Simulation summary

compound  space group  theory  magnetization M [μB/atom]
ZrTi2Co3  P4/mmm  DFT (r2SCAN)  0.5
Ti7Zn16GeO32  C2  r2SCANh  0.0
sodium manganese vanadium oxide (NaMnVO4)  Pnma  r2SCAN+rVV10  0.0
Y3NTe3  P2_1/c  hybrid DFT (HSE06)  0.0